When InZnCuBa (R3m) is calculated with DFT (PBEsol), the density of states N(E) averaged over approximately E_F ± 0.2 eV is 0.632 states/eV per atom, the average v_F is 4.282 10⁵ m/s, the VRH shear modulus G is 18.36 GPa, the Young's modulus (Voigt–Reuss–Hill average) is 48.49 GPa, the C11 is 93.30 GPa and the C12 is 49.36 GPa.
When Al2PdIr2FeTi2 (P-4m2) (+2% biaxial strain in the (001) plane) is calculated with DFT (PBEsol), the density of states N(E) averaged over approximately E_F ± 0.2 eV is 0.530 states/eV per atom, the DOS spin polarization near E_F is 41.45 %, the largest single-site spin moment (m_max) is 0.710 μ_B, the strain-induced change in total energy is 3.316 meV per atom and the mean in-plane stress (negative in compression) is 0.998 GPa.
When Y2NiZn (P4/mmm) is calculated with r2SCAN meta-GGA, the density of states N(E) averaged over approximately E_F ± 0.2 eV is 0.614 states/eV per atom, the isotropically averaged Drude plasma energy is 4.444 eV, the in-plane Drude plasma frequency is 4.656 eV, the Drude plasma energy ħω_p along the c axis is 3.988 eV, the ⟨ρλ⟩ (orientational average) is 13.43 10⁻¹⁶ Ω m² and the resistivity–mean free path product in the basal plane is 12.27 10⁻¹⁶ Ω m².
When Ni4N (Pm-3m) (-1.2% biaxial strain in the (001) plane) is calculated with r2SCAN meta-GGA (remark: doubtful: the cells may be in different spin or electronic states, so their differences needn't come from the stated change), the density of states N(E) averaged over approximately E_F ± 0.2 eV is 1.360 states/eV per atom, the DOS spin polarization near E_F is -64.20 %, the largest single-site spin moment (m_max) is 0.781 μ_B, the strain-induced change in total energy is 4.081 meV per atom and the mean in-plane stress (negative in compression) is -5.602 GPa.